{"compound": "non-crystalline N40O20Si40", "system": "germanium substituting for silicon (GeSi), avg. over sites", "method": "hybrid DFT (HSE06)", "remark": "this method missed its lab check in oxides; a learned potential made the glass; only 1 of 6 sites gave a value", "ε_vert(0→-1) − E_VBM [eV]": 5.14, "Ec − E_vert(0→-1) [eV]": -0.52}
{"compound": "non-crystalline O66.67Zr33.33", "system": "carbon interstitial (C(i)), avg. over sites", "method": "hybrid DFT (HSE06)", "remark": "this method missed its lab check; a learned potential made the glass", "ε_vert(-3→-4) − E_VBM [eV]": 4.72, "Ec − E_vert(-3→-4) [eV]": 0.48, "ε_vert(-4→-3) − E_VBM [eV]": 2.20, "Ec − E_vert(-4→-3) [eV]": 3.01}